Simulation summary

Ca2Ga2O5 (space group Ima2), uniaxial [010] strain of +2.4%; DFT (r2SCAN); lattice constant a: 14.44 Å; lattice constant b: 5.723 Å; lattice constant c: 5.353 Å; density: 4.498 g/cm³; mean distance to the nearest neighbour: 1.988 Å; shortest distance from Ga to its first shell of neighbours: 1.827 Å
TaMo3S7Te (space group P3m1); r2SCAN+D3(BJ); lattice constant a: 3.253 Å; lattice constant c: 24.89 Å; density: 5.976 g/cm³; mean distance to the nearest neighbour: 2.446 Å